## an O vacancy with added S near the interface of amorphous SiO2 on amorphous InGaZnO4, 1.2 Å into the amorphous InGaZnO4 from interface 2
DFT-HSE06 results
remark: one site in one model
net spin moment of the cell at charge 0: 0.00 μB
nearest-neighbour distance of the S atom (S–In), q = 0: 2.472 Å
IAO partial charge on S (charge state 0): -0.45 e

## C on Si's site near the interface of SiO2 on the polar faces of 4H-SiC, 5.8 Å into the 4H-SiC from interface 1, the Si face, (0001), of 4H-SiC against SiO2, at a site bonded to 4 C
DFT-HSE06 results
remark: one site in one model
net spin moment of the cell at charge +1: 1 μB
nearest-neighbour distance of the C atom (C–C), q = +1: 1.497 Å
IAO partial charge on C (charge state +1): 0.20 e
Hirshfeld spin moment of the C atom carrying the most spin, charge state +1: 0.53 μB